Computed values

## GeSi5C5Sn (P3m1), Si-site Al (site 1 of 5), 1-in-20 replacement
vdW-DF-C09 results
N(E) within ~0.4 eV of E_F: 0.095 states/eV per atom

## Mg4P2Se (P4/mmm), neutral P-on-Se antisite, 28-atom cell
r²SCAN results
N(E) within ~0.4 eV of E_F: 0.430 states/eV per atom